Relaxed structures from a DFT study of a P vacancy near the interface of HfO2 on In-terminated InP(001)

They can include metastable forms and reference structures, such as a clean host or a free molecule. Learned potentials proposed many of the starting structures, and made any amorphous part.

A periodic cell (H2Hf40In48O91P39, charge +2, net moment 1 μB), relaxed in r2SCAN:
220
Lattice="11.8136 0 0 0 11.8136 0 -0.8021 0.7051 27.9106" pbc="T T T"
In 9.111 5.619 0.149
In 11.646 8.827 0.236
In 5.253 9.207 0.175
O 1.426 1.46 0.256
In 11.536 3.09 0.503
H 9.761 10.467 0.484
In 8.822 0.167 0.622
In 2.774 0.067 1.173
P 7.163 4.492 1.493
P 1.326 4.782 1.565
P 4.01 7.53 1.645
P 10.051 7.459 1.66
P 6.949 10.505 1.677
P 4.357 1.875 1.862
P 1.075 10.288 2.021
P 10.093 1.747 2.119
In 5.677 6.062 2.945
In 2.644 3.315 3.135
In 11.588 6.007 3.134
In 8.482 8.997 3.057
In 5.65 0.155 3.281
In 8.433 3.191 3.306
In 11.513 0.11 3.403
In 2.671 8.865 3.365
P 4.241 4.642 4.624
P 7.061 7.505 4.599
P 1.301 1.685 4.69
P 10.016 4.677 4.721
P 9.959 10.394 4.698
P 4.116 10.49 4.742
P 7.084 1.627 4.794
P 1.116 7.426 4.825
In 11.271 2.859 5.917
In 2.938 6.231 6.047
In 5.648 9.006 6.141
In 2.67 0.168 6.231
In 5.593 3.135 6.188
In 8.493 6.096 6.193
In 11.488 9.028 6.21
In 8.558 11.908 6.195
P 10.032 1.585 7.702
P 4.09 1.717 7.669
P 7.036 4.62 7.687
P 4.164 7.597 7.743
P 9.994 7.561 7.664
P 1.135 10.529 7.671
P 7.085 10.463 7.678
In 8.517 3.11 9.106
In 2.598 3.234 9.097
In 5.598 12.004 9.075
In 5.601 6.081 9.232
In 8.553 9.034 9.214
In 2.602 9.072 9.157
In 11.513 11.952 9.242
In 11.296 6.301 9.395
P 4.128 10.561 10.55
P 7.075 1.604 10.582
P 1.152 1.755 10.595
P 10.005 4.548 10.605
P 3.999 4.686 10.666
P 7.097 7.548 10.679
P 1.155 7.615 10.699
P 10.075 10.424 10.724
In 5.514 3.079 11.965
In 5.585 9.099 12.048
In 2.683 12.074 12.001
In 8.531 11.91 12.094
In -0.239 3.246 12.156
In 8.552 6.015 12.154
In 2.52 6.128 12.276
In -0.352 8.951 12.388
P 9.991 1.704 13.431
P 6.959 4.517 13.446
P 1.317 10.588 13.503
P 4.149 1.651 13.592
P 4.101 7.723 13.553
P 7.022 10.504 13.6
P 0.941 4.781 13.79
P 9.981 7.329 13.756
In 11.352 11.898 14.713
In 2.82 3.435 14.756
In 5.607 6.14 14.824
In 8.312 2.921 14.866
In 8.396 8.896 15.016
In 2.958 9.403 15.092
In 5.751 12.127 15.115
O 10.196 10.191 15.156
O 3.967 5.08 15.596
In 10.983 6.015 15.828
O 7.235 1.5 15.928
O 9.477 4.341 15.902
O 7.092 7.173 15.889
O 4.461 10.624 16.025
H 2.073 8.93 16.481
O -0.42 7.944 16.741
O 2.488 3.084 16.8
O -0.19 11.844 16.762
O 0.929 5.653 17.143
Hf 10.715 9.877 17.052
O 8.616 9.056 17.155
Hf 3.106 5.119 17.438
O 5.056 1.166 17.561
O 6.985 3.637 17.692
Hf 8.914 4.099 17.813
O 2.985 7.127 17.84
O 6.811 11.252 17.775
O 9.097 2.058 17.914
O 10.236 5.773 17.949
Hf 7.179 7.403 17.883
O -0.068 2.85 17.963
Hf 4.832 10.863 17.963
Hf 7.097 1.531 18.148
Hf 3.39 2.022 18.229
Hf 0.966 7.555 18.238
O 4.381 3.868 18.344
O 5.812 8.814 18.259
O 0.59 9.553 18.329
O 9.751 11.144 18.315
Hf 10.919 1.101 18.387
O 5.457 6.318 18.373
O 2.931 11.791 18.417
Hf 0.051 4.566 18.829
O 7.827 5.606 18.968
Hf 8.102 10.191 19.015
O 2.026 4.877 19.22
Hf 4.234 7.675 19.421
O 8.489 7.989 19.398
Hf 5.965 4.568 19.458
O 3.976 9.778 19.532
O 9.91 4.159 19.638
O 0.444 11.906 19.605
Hf 1.863 10.448 19.67
O 6.293 2.59 19.839
O -0.225 6.862 19.897
O 2.135 8.186 19.947
O 7.729 12.277 19.888
Hf 9.497 6.344 20.04
O 3.079 2.483 20.143
O 10.399 1.514 20.522
O 4.144 5.598 20.526
O 6.795 9.821 20.615
O 9.5 10.125 20.597
O 5.009 12.113 20.643
O 0.307 4.058 20.815
Hf 2.319 4.313 21.17
Hf 10.942 11.475 21.234
O 0.539 9.897 21.335
Hf 6.779 1.406 21.401
O 4.843 7.998 21.38
Hf 4.97 10.225 21.42
Hf 10.245 3.302 21.505
O 6.48 4.998 21.504
O 2.83 11.1 21.475
Hf 3.403 1.264 21.74
Hf 0.969 7.792 21.71
O 9.306 5.224 21.762
O 8.241 2.747 22.054
Hf 8.208 9.894 22.106
O 1.999 2.683 22.314
Hf 4.997 6.141 22.346
O 1.827 5.989 22.36
O 5.023 2.111 22.517
O 8.207 7.972 22.491
O 6.716 11.411 22.596
O 0.435 12.264 22.587
O 9.663 11.238 22.826
O -0.482 7.726 22.944
O 2.294 8.755 22.974
O 3.903 4.53 23.126
Hf 7.844 4.622 23.166
Hf 1.629 10.681 23.237
O -0.602 3.418 23.332
O 4.596 10.218 23.399
O 2.742 0.755 23.732
Hf 0.784 2.026 23.862
O 6.503 6.074 23.869
O 4.019 6.813 24.145
O 8.045 9.855 24.241
O 6.568 3.269 24.342
O 9.06 5.964 24.321
O -0.067 10.041 24.28
Hf 4.644 3.003 24.399
Hf 2.196 5.684 24.414
Hf 8.033 7.765 24.48
O 8.958 3.437 24.592
Hf 6.249 10.879 24.593
O 10.829 0.961 24.748
O 2.017 3.627 24.705
O 5.98 8.507 24.739
O 0.172 5.935 24.811
Hf 3.721 8.829 24.758
Hf 9.874 10.816 24.793
O 5.231 0.916 24.926
Hf -0.123 8.068 24.912
Hf 10.421 4.692 25.13
O 2.437 10.388 25.108
O 1.955 7.627 25.289
O 7.956 12.015 25.302
O 9.788 8.598 25.394
Hf 7.828 2.138 25.618
Hf 5.475 6.569 25.713
Hf 3.405 12.101 25.744
O 1.389 1.297 25.826
O 5.011 4.629 25.982
O 4.819 10.454 26.062
O -0.206 3.388 26.226
O 3.699 2.399 26.359
O 7.308 6.955 26.395
Hf -0.593 1.174 26.645
Hf 1.831 3.293 26.692
O 2.289 5.245 26.679
O 4.178 7.842 26.665
O 10.691 11.063 26.739
O 9.396 1.958 26.998
O 9.699 5.103 27.082
O 0.191 8.21 27.078
O 6.755 2.253 27.317
In 1.997 7.182 27.49
O 3.121 11.564 27.706
In 5.125 3.454 27.792

A periodic cell (H2Hf40In48O91P39, charge -4, net moment 1 μB), relaxed in r2SCAN:
220
Lattice="11.8136 0 0 0 11.8136 0 -0.8021 0.7051 27.9106" pbc="T T T"
O 1.316 1.614 0.205
In 9.298 5.421 0.202
In 5.279 9.145 0.246
In 11.637 8.797 0.286
In 8.589 0.099 0.634
In 11.396 3.136 0.72
In 2.719 0.062 1.158
P 7.125 4.528 1.502
P 1.238 4.778 1.732
P 3.953 7.503 1.651
P 9.971 7.508 1.674
P 4.27 1.888 1.807
P 6.858 10.463 1.829
P 1.04 10.284 2.008
P 9.959 1.591 2.114
In 5.592 5.993 3.007
In 8.467 8.99 3.192
In 2.644 3.293 3.271
In 11.473 6.097 3.285
In 5.54 0.193 3.355
In 8.433 3.201 3.352
In 2.602 8.815 3.435
In 11.462 11.89 3.478
P 7.014 7.464 4.636
P 1.209 1.652 4.66
P 4.196 4.692 4.688
P 7.023 1.645 4.813
P 10.045 4.572 4.804
P 9.933 10.377 4.807
P 4.047 10.476 4.764
P 1.148 7.378 4.941
In 2.629 0.233 6.244
In 5.479 3.115 6.241
In 8.512 6.055 6.219
In 5.588 8.987 6.178
In 11.463 8.952 6.304
In 8.507 11.943 6.258
In -0.12 3.149 6.395
In 2.68 5.833 6.458
P 9.958 1.632 7.671
P 3.888 1.842 7.746
P 6.96 4.637 7.711
P 4.079 7.632 7.703
P 7.027 10.463 7.693
P 1.072 10.573 7.697
P 10.028 7.44 7.771
In 1.795 3.985 8.453
In 5.465 0.262 8.979
In 8.481 3.133 9.117
In 11.445 0.258 9.237
In -0.188 5.904 9.226
In 5.447 6.105 9.226
In 8.544 8.988 9.179
In 2.542 9.076 9.162
P 1.148 1.964 10.426
P 3.753 4.646 10.502
P 4.045 10.635 10.541
P 6.953 1.643 10.559
P 9.882 4.632 10.643
P 7.005 7.578 10.669
P 1.03 7.671 10.705
P 10.008 10.467 10.7
In 5.349 3.178 11.834
In 2.552 0.405 11.87
In 5.504 9.155 11.989
In 8.448 11.96 12.012
In -0.331 3.258 12.055
In 8.459 6.054 12.134
In 2.476 6.173 12.152
In 11.421 9.005 12.324
P 9.921 1.716 13.417
P 6.842 4.537 13.413
P 4.031 7.778 13.533
P 1.279 10.681 13.472
P 4.074 1.705 13.553
P 6.984 10.523 13.571
P 9.93 7.367 13.743
P 0.879 4.805 13.758
In 2.764 3.486 14.73
In 11.309 11.933 14.692
In 8.22 2.945 14.795
In 5.553 6.203 14.755
In 8.369 8.925 14.983
In 2.911 9.487 15.041
In 5.706 12.17 15.004
O 10.164 10.224 15.186
O 3.952 5.11 15.6
In 11.038 6.003 15.721
O 7.177 1.51 15.929
O 9.451 4.321 15.855
O 7.05 7.195 15.882
O 4.455 10.672 16.028
H 2.117 8.985 16.491
O -0.381 7.941 16.73
O 2.522 3.105 16.812
O -0.178 11.829 16.763
Hf 10.724 9.862 17.038
O 0.988 5.656 17.144
O 8.618 9.047 17.156
Hf 3.156 5.129 17.44
O 5.067 1.169 17.641
O 7.009 3.621 17.698
Hf 8.944 4.08 17.756
O 3.02 7.144 17.848
O 6.83 11.24 17.794
O 9.127 2.037 17.898
O 10.287 5.741 17.888
Hf 7.202 7.405 17.854
O -0.004 2.805 17.968
Hf 4.846 10.876 17.952
Hf 7.112 1.522 18.136
Hf 3.391 2.03 18.248
Hf 0.997 7.555 18.221
O 5.842 8.808 18.276
O 9.766 11.124 18.316
Hf 10.943 1.07 18.382
O 4.413 3.859 18.361
O 5.479 6.312 18.363
O 0.608 9.549 18.351
O 2.938 11.792 18.433
Hf 0.104 4.55 18.788
O 7.867 5.603 18.911
Hf 8.121 10.177 19.03
O 2.07 4.871 19.228
Hf 6.007 4.569 19.449
Hf 4.269 7.674 19.427
O 8.532 7.975 19.391
O 4.006 9.782 19.535
O 9.958 4.134 19.577
O 0.478 11.892 19.616
Hf 1.895 10.428 19.687
O 6.317 2.59 19.845
O -0.192 6.84 19.859
O 7.742 12.273 19.894
Hf 9.548 6.319 19.979
O 2.166 8.179 19.962
O 3.098 2.471 20.165
O 10.424 1.479 20.513
O 4.187 5.623 20.521
O 6.831 9.805 20.635
O 9.527 10.137 20.606
O 5.028 12.11 20.679
O 0.341 4.06 20.781
Hf 2.347 4.321 21.189
O 0.583 9.886 21.349
Hf 11.002 11.463 21.266
Hf 6.789 1.405 21.404
O 4.87 8.01 21.387
Hf 10.27 3.28 21.452
O 6.53 5.011 21.473
Hf 5.01 10.217 21.453
O 2.878 11.071 21.513
O 9.343 5.215 21.694
Hf 1.033 7.772 21.748
Hf 3.42 1.26 21.778
O 8.266 2.739 22.013
Hf 8.251 9.897 22.134
O 2.032 2.694 22.337
O 1.893 5.978 22.388
Hf 5.056 6.144 22.357
O 5.042 2.111 22.535
O 8.261 7.983 22.504
O 6.743 11.397 22.599
O 0.494 12.254 22.611
O 9.729 11.199 22.844
O -0.437 7.722 22.949
O 2.292 8.723 23.038
O 3.983 4.549 23.092
O -0.539 3.355 23.204
Hf 7.899 4.618 23.158
Hf 1.684 10.676 23.287
O 4.675 10.144 23.437
O 2.771 0.745 23.765
Hf 0.837 2.046 23.94
O 6.576 6.065 23.85
O 9.165 5.933 24.245
O 4.102 6.831 24.164
O 8.097 9.854 24.276
O 0.01 10.021 24.327
Hf 4.65 3.011 24.448
O 6.603 3.301 24.352
O 9.024 3.426 24.505
Hf 2.339 5.665 24.501
Hf 8.137 7.735 24.5
Hf 6.302 10.899 24.621
O 10.921 0.871 24.746
O 2.31 3.564 24.716
O 0.306 5.909 24.741
O 6.107 8.455 24.789
Hf 9.937 10.789 24.826
O 5.26 0.9 24.92
Hf -0.009 8.039 24.929
Hf 3.802 8.795 24.883
Hf 10.559 4.631 25.028
O 2.516 10.364 25.14
O 8.011 12.09 25.175
O 2.053 7.592 25.417
O 9.876 8.576 25.352
Hf 7.899 2.179 25.613
O 0.041 3.158 25.748
Hf 5.614 6.569 25.764
Hf 3.462 12.076 25.82
O 4.954 4.647 25.932
O 1.5 1.172 25.95
O 4.903 10.439 26.105
O 3.781 2.36 26.416
O 7.486 6.802 26.384
Hf -0.587 1.199 26.655
Hf 1.894 3.209 26.72
O 2.218 5.187 26.718
O 4.381 7.848 26.7
O 10.653 11.074 26.792
O 9.481 2.088 26.917
O 10.064 5.015 26.915
O 0.13 8.158 27.077
O 6.747 2.266 27.271
In 1.749 6.991 27.744
H 8.465 11.23 27.738
In 5.155 3.512 27.847
O 3.176 11.534 27.761

A periodic cell (H2Hf40In48O91P39, charge +3), relaxed in r2SCAN:
220
Lattice="11.8136 0 0 0 11.8136 0 -0.8021 0.7051 27.9106" pbc="T T T"
In 5.221 9.139 0.135
In 9.101 5.622 0.167
O 1.424 1.424 0.276
In 11.675 8.809 0.264
H 9.545 10.439 0.426
In 11.56 3.115 0.519
In 8.799 0.239 0.593
In 2.769 11.837 1.186
P 7.139 4.497 1.515
P 1.343 4.786 1.608
P 10.062 7.448 1.689
P 3.993 7.498 1.688
P 6.943 10.428 1.661
P 4.349 1.848 1.858
P 10.114 1.739 2.118
P 1.096 10.227 2.076
In 5.625 6.02 3.023
In 8.48 8.956 3.089
In 2.679 3.308 3.172
In 11.63 6.043 3.197
In 5.671 0.15 3.266
In 8.44 3.195 3.296
In 11.519 11.894 3.407
In 2.673 8.783 3.465
P 7.054 7.474 4.62
P 1.305 1.662 4.678
P 4.183 4.654 4.714
P 10.018 4.676 4.717
P 9.971 10.362 4.703
P 4.141 10.468 4.732
P 7.12 1.599 4.774
P 1.206 7.297 4.964
In 11.263 2.84 5.885
In 5.603 3.116 6.144
In 2.696 0.174 6.227
In 8.492 6.08 6.215
In 5.6 8.944 6.16
In 11.533 8.984 6.189
In 8.559 11.871 6.203
In 2.662 5.758 6.499
P 1.159 10.52 7.648
P 10.035 1.574 7.682
P 4.115 1.722 7.65
P 7.026 4.607 7.681
P 4.118 7.518 7.707
P 9.978 7.592 7.655
P 7.054 10.449 7.666
In 2.595 3.499 8.795
In 8.522 3.117 9.088
In 2.652 9.065 9.127
In 5.601 12.022 9.068
In 5.609 6.127 9.239
In 8.559 9.079 9.211
In -0.246 12 9.227
In 11.257 6.38 9.428
P 1.254 1.888 10.422
P 4.139 10.575 10.54
P 7.097 1.606 10.571
P 10.015 4.553 10.586
P 4.018 4.669 10.611
P 1.186 7.642 10.691
P 7.131 7.571 10.681
P 10.115 10.461 10.702
In 2.685 0.347 11.921
In 5.524 3.09 11.947
In 5.598 9.116 12.046
In -0.19 3.235 12.084
In 8.559 11.931 12.093
In 8.573 6.016 12.157
In 2.565 6.123 12.231
In -0.306 8.991 12.379
P 10.03 1.728 13.41
P 6.966 4.528 13.436
P 4.113 7.733 13.536
P 1.344 10.663 13.456
P 4.162 1.663 13.57
P 7.05 10.514 13.592
P 0.973 4.776 13.726
P 10.025 7.343 13.741
In 11.366 11.911 14.719
In 2.844 3.453 14.759
In 5.614 6.153 14.826
In 8.333 2.932 14.855
In 8.41 8.901 15.03
In 2.96 9.434 15.055
In 5.76 12.137 15.124
O 10.215 10.194 15.155
O 3.975 5.096 15.603
O 7.244 1.518 15.917
O 9.477 4.355 15.91
In 10.963 6.033 15.861
O 7.105 7.182 15.889
O 4.463 10.633 16.015
H 2.029 8.934 16.405
O 2.488 3.098 16.794
O -0.437 7.95 16.763
O -0.191 11.857 16.768
O 0.916 5.657 17.141
Hf 10.722 9.892 17.061
O 8.617 9.068 17.159
Hf 3.098 5.132 17.443
O 5.05 1.177 17.551
O 6.975 3.646 17.696
Hf 8.902 4.107 17.823
O 2.972 7.145 17.837
O 6.805 11.263 17.769
O 9.093 2.069 17.919
Hf 7.173 7.41 17.889
O -0.059 2.851 17.978
O 10.226 5.78 17.966
Hf 4.827 10.869 17.959
Hf 7.09 1.542 18.149
Hf 3.383 2.03 18.227
Hf 0.957 7.556 18.255
O 5.809 8.825 18.257
O 0.605 9.557 18.323
O 9.748 11.152 18.318
Hf 10.914 1.11 18.399
O 4.367 3.878 18.351
O 5.447 6.326 18.376
O 2.929 11.797 18.419
Hf 0.041 4.569 18.841
O 7.816 5.612 18.98
Hf 8.095 10.201 19.016
O 2.014 4.904 19.228
Hf 4.225 7.683 19.425
O 8.48 7.995 19.401
Hf 5.953 4.576 19.467
O 3.971 9.784 19.532
O 9.9 4.16 19.647
O 0.436 11.905 19.613
Hf 1.861 10.453 19.678
O 6.284 2.597 19.841
O -0.237 6.871 19.914
O 7.72 12.284 19.885
O 2.129 8.188 19.959
O 3.063 2.488 20.143
Hf 9.485 6.35 20.053
O 10.392 1.515 20.532
O 4.137 5.6 20.536
O 6.791 9.823 20.616
O 9.491 10.132 20.598
O 5 12.119 20.643
O 0.299 4.06 20.825
Hf 2.312 4.318 21.177
Hf 10.934 11.474 21.242
O 0.531 9.896 21.346
Hf 6.769 1.41 21.401
O 4.835 8.002 21.385
Hf 4.967 10.232 21.419
Hf 10.237 3.304 21.516
O 6.47 5.005 21.515
O 2.823 11.101 21.484
Hf 3.39 1.267 21.74
Hf 0.958 7.792 21.718
O 9.299 5.224 21.774
O 8.231 2.748 22.063
Hf 8.204 9.889 22.11
O 1.992 2.686 22.323
O 1.815 5.99 22.372
Hf 4.986 6.146 22.355
O 5.01 2.113 22.519
O 8.204 7.966 22.496
O 6.712 11.411 22.593
O 0.428 12.262 22.596
O 9.665 11.218 22.84
O -0.489 7.729 22.959
O 2.287 8.754 22.986
O 3.887 4.533 23.133
Hf 7.833 4.625 23.171
Hf 1.619 10.681 23.247
O -0.617 3.41 23.352
O 4.591 10.22 23.397
O 2.739 0.758 23.742
Hf 0.777 2.02 23.87
O 6.494 6.078 23.883
O 4.008 6.809 24.163
O 8.033 9.849 24.247
O 6.545 3.281 24.335
O 9.052 5.96 24.337
O -0.07 10.043 24.313
Hf 4.621 3.003 24.397
Hf 2.183 5.679 24.424
Hf 8.025 7.762 24.487
O 8.939 3.432 24.609
Hf 6.243 10.881 24.589
O 1.997 3.621 24.722
O 5.965 8.501 24.745
Hf 3.713 8.831 24.748
O 10.825 0.944 24.768
O 0.159 5.926 24.828
Hf 9.862 10.806 24.811
O 5.237 0.925 24.933
Hf -0.13 8.063 24.922
Hf 10.406 4.686 25.147
O 2.434 10.387 25.113
O 1.949 7.619 25.303
O 7.947 12.016 25.287
O 9.78 8.597 25.404
Hf 7.785 2.134 25.598
Hf 5.468 6.574 25.724
O 1.373 1.294 25.837
Hf 3.405 12.1 25.751
O 4.999 4.635 25.99
O 4.816 10.46 26.053
O -0.23 3.387 26.274
O 3.69 2.393 26.366
O 7.297 6.96 26.411
Hf -0.615 1.174 26.663
Hf 1.821 3.274 26.709
O 2.283 5.229 26.698
O 4.17 7.87 26.692
O 10.628 11.069 26.8
O 9.354 1.938 26.992
O 9.69 5.107 27.105
O 0.19 8.196 27.093
O 6.725 2.255 27.321
In 1.987 7.159 27.506
O 3.115 11.53 27.709
In 5.101 3.471 27.8

A periodic cell (H2Hf40In48O91P39, charge -4, net moment 1 μB), relaxed in r2SCAN:
220
Lattice="11.8136 0 0 0 11.8136 0 -0.8021 0.7051 27.9106" pbc="T T T"
O 1.315 1.637 0.211
In 9.159 5.597 0.195
In 11.704 8.829 0.279
In 5.273 9.295 0.304
In 8.668 0.159 0.633
In 11.541 3.145 0.819
In 2.716 0.131 1.19
P 7.162 4.516 1.448
P 10.008 7.537 1.632
P 3.993 7.565 1.637
P 1.308 4.872 1.708
P 4.292 1.94 1.816
P 6.898 10.562 1.833
P 1.023 10.365 2.014
P 9.987 1.678 2.127
In 5.621 6.031 3.015
In 8.455 9.025 3.19
In 2.661 3.348 3.296
In 11.501 6.148 3.277
In 5.558 0.241 3.391
In 8.417 3.241 3.368
In 2.603 8.878 3.418
In 11.5 0.191 3.54
P 6.992 7.526 4.626
P 9.987 4.67 4.717
P 4.189 4.767 4.704
P 7.048 1.682 4.837
P 1.207 1.789 4.754
P 9.938 10.44 4.763
P 4.05 10.52 4.768
P 1.152 7.449 4.896
In 2.609 0.261 6.244
In 5.511 3.192 6.222
In 8.514 6.13 6.188
In 5.524 8.971 6.216
In 8.575 0.191 6.294
In 11.453 8.99 6.258
In -0.026 3.596 6.445
In 2.376 5.625 6.501
P 10.121 1.738 7.604
P 3.993 7.486 7.634
P 4.015 1.781 7.731
P 7.029 4.645 7.705
P 10.037 7.479 7.732
P 1.112 10.55 7.691
P 7.06 10.46 7.658
In 2.32 3.638 8.874
In -0.065 5.697 8.89
In 5.544 12.016 9.018
In 8.568 3.111 9.094
In 2.568 8.99 9.138
In 11.482 0.257 9.189
In 5.509 6.129 9.178
In 8.577 8.998 9.153
P 4.08 10.562 10.527
P 7.046 1.608 10.552
P 1.195 1.826 10.557
P 10.004 4.624 10.566
P 1.037 7.512 10.593
P 3.984 4.681 10.677
P 7.066 7.563 10.652
P 10.075 10.446 10.672
In 5.499 3.103 11.916
In 2.624 12.092 11.948
In 5.551 9.109 11.986
In 8.523 11.916 12.011
In -0.292 3.252 12.059
In 8.551 6.012 12.073
In 2.494 6.174 12.172
In -0.327 8.901 12.233
P 9.987 1.679 13.418
P 6.967 4.511 13.441
P 1.311 10.554 13.494
P 4.134 1.655 13.576
P 4.081 7.743 13.551
P 7.027 10.493 13.561
P 9.969 7.339 13.722
P 0.924 4.78 13.767
In 2.809 3.449 14.718
In 5.603 6.146 14.748
In 11.364 11.872 14.674
In 8.303 2.892 14.817
In 8.398 8.884 14.967
In 5.762 12.126 15.019
In 2.954 9.422 15.079
O 10.161 10.209 15.188
O 3.985 5.079 15.605
In 11.052 5.987 15.71
O 9.507 4.296 15.88
O 7.078 7.166 15.889
O 7.215 1.487 15.95
O 4.481 10.65 16.039
H 2.172 8.968 16.557
O -0.377 7.938 16.722
O 2.522 3.084 16.804
O -0.189 11.819 16.762
Hf 10.707 9.852 17.041
O 0.975 5.646 17.143
O 8.619 9.043 17.159
Hf 3.139 5.107 17.424
O 5.07 1.164 17.649
O 7.007 3.619 17.704
Hf 8.942 4.085 17.767
O 6.831 11.237 17.803
O 9.127 2.041 17.915
O 10.278 5.755 17.912
O 3.013 7.114 17.855
Hf 7.199 7.402 17.856
O -0.007 2.804 17.977
Hf 4.847 10.871 17.96
Hf 7.116 1.516 18.144
Hf 3.391 2.022 18.246
Hf 0.991 7.554 18.213
O 5.834 8.806 18.272
O 9.76 11.121 18.331
Hf 10.941 1.065 18.375
O 4.406 3.856 18.359
O 5.482 6.313 18.372
O 0.584 9.546 18.358
O 2.928 11.787 18.426
Hf 0.09 4.548 18.794
O 7.86 5.603 18.917
Hf 8.116 10.169 19.031
O 2.059 4.842 19.22
Hf 6.002 4.562 19.439
Hf 4.26 7.667 19.422
O 8.523 7.975 19.399
O 3.994 9.778 19.537
O 9.943 4.137 19.588
O 0.465 11.897 19.624
Hf 1.879 10.43 19.678
O 6.31 2.586 19.85
O -0.195 6.854 19.87
O 7.735 12.268 19.91
Hf 9.541 6.322 19.982
O 2.155 8.182 19.952
O 3.089 2.47 20.164
O 10.407 1.482 20.517
O 4.157 5.629 20.512
O 6.808 9.807 20.631
O 9.507 10.124 20.618
O 5.009 12.105 20.673
O 0.321 4.065 20.788
Hf 2.328 4.304 21.18
O 0.554 9.887 21.345
Hf 10.968 11.466 21.261
Hf 6.772 1.402 21.409
O 4.859 8.004 21.386
Hf 4.984 10.216 21.445
Hf 10.252 3.281 21.462
O 6.507 4.999 21.47
O 2.845 11.076 21.501
O 9.317 5.222 21.707
Hf 1.002 7.781 21.724
Hf 3.39 1.252 21.772
O 8.251 2.739 22.038
Hf 8.217 9.899 22.134
O 1.988 2.673 22.322
Hf 5.025 6.131 22.335
O 1.832 5.973 22.376
O 5.016 2.094 22.529
O 8.216 7.981 22.505
O 6.714 11.395 22.605
O 0.45 12.253 22.618
O 9.686 11.21 22.846
O -0.461 7.714 22.939
O 2.294 8.741 22.995
O 3.935 4.524 23.055
O -0.592 3.351 23.217
Hf 7.885 4.622 23.156
Hf 1.644 10.676 23.276
O 4.629 10.17 23.431
O 2.741 0.739 23.758
O 6.541 6.061 23.84
Hf 0.771 2.059 23.927
O 4.044 6.799 24.127
O 6.578 3.275 24.32
O 9.117 5.95 24.296
O 8.047 9.847 24.277
O -0.043 10.017 24.31
Hf 4.622 3.005 24.42
Hf 2.243 5.664 24.446
Hf 8.065 7.745 24.494
O 8.989 3.456 24.562
Hf 6.251 10.886 24.624
O 2.217 3.578 24.689
O 10.867 0.894 24.752
O 0.194 5.894 24.804
O 6.015 8.458 24.772
Hf 3.745 8.788 24.832
Hf 9.893 10.802 24.826
O 5.229 0.892 24.926
Hf -0.092 8.036 24.92
O 2.467 10.36 25.134
Hf 10.437 4.672 25.217
O 7.972 12.06 25.2
O 1.978 7.592 25.315
O 9.812 8.572 25.372
Hf 7.847 2.157 25.602
Hf 5.521 6.542 25.723
O -0.04 3.214 25.814
Hf 3.412 12.082 25.798
O 1.445 1.208 25.924
O 4.948 4.612 25.9
O 4.847 10.426 26.118
O 3.734 2.371 26.375
O 7.387 6.849 26.365
O 4.22 7.753 26.642
Hf -0.618 1.208 26.661
Hf 1.867 3.244 26.696
O 2.221 5.214 26.678
O 10.652 11.079 26.771
O 9.428 2.062 26.914
O 9.844 5.059 27.13
O 0.178 8.193 27.057
O 6.725 2.253 27.263
In 1.919 7.109 27.611
In 5.135 3.496 27.823
H 8.547 11.234 27.842
O 3.133 11.605 27.754
